Simulation summary

DFT-r2SCAN gives the (332) surface of Ta4CoBe [P4/mcc] (no spin) a surface energy per unit area of 2.91 J/m².
DFT-r2SCAN predicts that BiLuO4 (211) [P4/nbm, tetragonal] has a surface energy per unit area of 1.17 J/m².
DFT-r2SCAN gives Al3Cr4LuMg4S16 (001) [P2/m, monoclinic] a surface energy per unit area of 0.73 J/m².
DFT-r2SCAN predicts that the (101) surface of Y3Pt4Si4 [Immm] has a surface energy per unit area of 1.47 J/m².
r²SCAN+rVV10 predicts that the (321) surface of Th2Al [I4/mcm] has a surface energy per unit area of 1.51 J/m².
DFT-r2SCAN gives the (101) surface of LiCaBi [Pnma] a surface energy per unit area of 0.70 J/m².
DFT-r2SCAN predicts that Na2O7U2 (22-1) [C2/m, monoclinic] has a surface energy per unit area of 0.55 J/m².
DFT-r2SCAN gives NiPTa (013) [Pnma, orthorhombic] (NM calculation) a surface energy per unit area of 1.99 J/m².
DFT-r2SCAN predicts that CoNbSi (013) [Pnma, orthorhombic] (NM calculation) has a surface energy per unit area of 2.84 J/m².
DFT-r2SCAN predicts that Cu4SeTe5 (021) [Pmmn, orthorhombic] has a surface energy per unit area of 0.28 J/m².
DFT-r2SCAN predicts that BeHf6N4 (110) [Cmcm, orthorhombic] has a surface energy per unit area of 2.33 J/m².
DFT-r2SCAN predicts that Nb3Tc (331) [Fm-3m, cubic] has a surface energy per unit area of 2.76 J/m².